the ordered In0.8Ga0.2Te0.6Se0.4 (11-20) surface in No. 166 (4.2 Å thick layer) was studied in WC, where its density of states within about 0.2 eV of the Fermi level equals 0.145 states/eV per atom.

Ca5RhPd4 in No. 123 was studied in r²SCAN+rVV10, where its density of states within about 0.2 eV of the Fermi level equals 0.354 states/eV per atom.